Simulation summary

compound & symmetry & method & result \\
\hline
Mg2RhCu3(0001) surface & R-3m & r2SCAN & r²SCAN adsorption energy E_ads of molecularly adsorbed CH4 -0.10 eV \\
NaLiHgSiS4 & I-4 & r2SCAN+rVV10 & magnetic moment per atom 0.0 Bohr magnetons per atom \\